Simulation summary

1. rutile SnO2 in P42/mnm, Hg on Sn's site, charge 0, spin 1, about D2h symmetry, nucleus: Sn with 6 O at 2.06 to 2.07 Å, 5.73 Å from the atom with the most spin, mean of 8 alike: DD-PBE0 on HSE06 geometries (remark: the isotropic part lacks core polarization) isotropic ¹¹⁹Sn hyperfine coupling a 7.18 MHz, axial ¹¹⁹Sn hyperfine coupling b (A∥ = a + 2b) -0.18 MHz